With r²SCAN, we obtain for K2Ba2O3 (space group C2/m) an E_f of -2.0 eV per atom.
With r²SCAN, we obtain for Cr2AlC MAX phase (space group P6_3/mmc) an E_f of -0.1 eV per atom.
Calculations on Pd3Cu13 (space group P4/mmm) with r²SCAN yield an E_f of -0.1 eV per atom.
With r²SCAN, we obtain for Na6Ba2Mg (space group C2/m) an E_f of 0.0 eV per atom.
Calculations on SiTeS (space group P21/c) with vdW-DF-cx yield an E_f of -0.3 eV per atom.
With r²SCAN, we obtain for La3InTe6 (space group Cmc21) an E_f of -1.5 eV per atom.
Calculations on BaSe2S (space group P-42_1m) with r²SCAN+rVV10 yield an E_f of -1.2 eV per atom.
With r²SCAN, we obtain for LuTaC2 (space group R-3m) an E_f of -0.8 eV per atom.
Calculations on Er2O2Te (space group C2/c) with r²SCAN yield an E_f of -3.3 eV per atom.
With PBEsol, we obtain for Ca2CoTaO6 (space group P2_1/m) an E_f of -2.6 eV per atom.
Calculations on ZrSeS (space group P3m1) with r²SCAN+D4 yield an E_f of -1.7 eV per atom.
With HSE06+D3, we obtain for Mg2In2TeS4 (space group P-3m1) an E_f of -1.0 eV per atom.
Calculations on Cu2SiTe2S (space group Cmc2_1) with r²SCAN yield an E_f of -0.2 eV per atom.
Calculations on Li2SnSe3 (space group Cc) with r²SCAN yield an E_f of -1.0 eV per atom.
Calculations on Ag2AlBSe4 (space group I-4) with r²SCAN+rVV10 yield an E_f of -0.4 eV per atom.
With r²SCAN, we obtain for SmB3O6 (space group C2/c) an E_f of -3.0 eV per atom.